DFT results

Task: estimate the r2SCAN result for Be2ZnTe3 (Imm2, No. 44) (temperature: 300).
Answer: lattice thermal conductivity along [001] at 300 K obtained by solving the BTE with r2SCAN force constants 19.61 W/(m·K)

Task: estimate the r2SCAN result for Zn2CdO3 (Cmc2_1, No. 36) (temperature: 300, grain: 20).
Answer: lattice thermal conductivity along [001] at 300 K obtained by solving the BTE with r2SCAN force constants 13.56 W/(m·K)

Task: estimate the r2SCAN result for Pt3Mg2O8 (P6_3mc, No. 186) (temperature: 300).
Answer: lattice thermal conductivity along [001] at 300 K obtained by solving the BTE with r2SCAN force constants 7.77 W/(m·K)

Q: What does r2SCAN give for calcium scandium oxide (Pnma, No. 62) (temperature: 300)?
A: The lattice thermal conductivity along [001] at 300 K obtained by solving the BTE with r2SCAN force constants is 4.77 W/(m·K).

Task: estimate the r2SCAN result for Lu6WO12 (R-3) (temperature: 300).
Answer: lattice thermal conductivity along [001] at 300 K obtained by solving the BTE with r2SCAN force constants 4.85 W/(m·K)

Task: estimate the r2SCAN result for AgMg2GaTe4 (I-4) (temperature: 300).
Answer: lattice thermal conductivity along [001] at 300 K obtained by solving the BTE with r2SCAN force constants 2.49 W/(m·K)

Task: estimate the r2SCAN result for AlYSe3 (P2_1/c, No. 14) (temperature: 300, grain: 20).
Answer: lattice thermal conductivity along [001] at 300 K obtained by solving the BTE with r2SCAN force constants 0.90 W/(m·K)

Q: What does r²SCAN+rVV10 give for InSiS3 (R-3) (temperature: 300)?
A: The lattice thermal conductivity along [001] at 300 K obtained by solving the BTE with r2SCAN force constants is 2.24 W/(m·K).

Task: estimate the r2SCAN result for TiCu4Se4 (P-43m, No. 215) (temperature: 300).
Answer: lattice thermal conductivity along [001] at 300 K obtained by solving the BTE with r2SCAN force constants 3.37 W/(m·K)

Q: What does r2SCAN give for Cu2ZnSnTe3Se (P1) (temperature: 300)?
A: The lattice thermal conductivity along [001] at 300 K obtained by solving the BTE with r2SCAN force constants is 7.50 W/(m·K).

Q: What does r2SCAN give for Mg2TeO5 (C2/c) (temperature: 300)?
A: The lattice thermal conductivity along [001] at 300 K obtained by solving the BTE with r2SCAN force constants is 13.46 W/(m·K).

Q: What does r2SCAN give for Ca3SrO4 (C2/m, No. 12) (temperature: 300)?
A: The lattice thermal conductivity along [001] at 300 K obtained by solving the BTE with r2SCAN force constants is 6.45 W/(m·K).

Task: estimate the r2SCAN result for SnInAgS4 (P4_122, No. 91) (temperature: 300, grain: 20).
Answer: lattice thermal conductivity along [001] at 300 K obtained by solving the BTE with r2SCAN force constants 2.24 W/(m·K)

Q: What does r2SCAN give for MgBeSn2P4 (I-4)?
A: The lattice thermal conductivity along [001] at 300 K obtained by solving the BTE with r2SCAN force constants is 20.09 W/(m·K).

Q: What does r²SCAN+rVV10 give for BeHg3Te4 (I-42m, No. 121) (temperature: 300)?
A: The lattice thermal conductivity along [001] at 300 K obtained by solving the BTE with r2SCAN force constants is 0.57 W/(m·K).

Task: estimate the r²SCAN+rVV10 result for BaSe2S (P2_1, No. 4) (temperature: 300).
Answer: lattice thermal conductivity along [001] at 300 K obtained by solving the BTE with r2SCAN force constants 1.63 W/(m·K)